According to HSE06 ΔSCF on r²SCAN geometries, the N-W pair (NO–WHf) in ordered Hf0.5Zr0.5O2 (Pc) (polar orthorhombic phase, Hf and Zr in alternate (001) planes, charge +3, on the O site with 2 Hf at 2.04 to 2.13 Å and 1 Zr at 2.17 Å, atom: W with 1 N at 1.86 Å and 6 O at 1.90 to 2.22 Å, part of the defect) (remark: such values missed their lab check, which had only other elements) has a W 4f core-level binding energy shift relative to substitutional W on the Hf site in charge state +2 of -0.76 eV.